DFT results

Compound	Space group	Functional	Cell volume per atom [Å³/atom]
V-Re-Ru compound V2ReRu9	R3m, no. 160	DFT (r2SCAN)	13.6
thallium tantalum selenide TlTaSe3	Cmc21, no. 36	HSEsol	26.3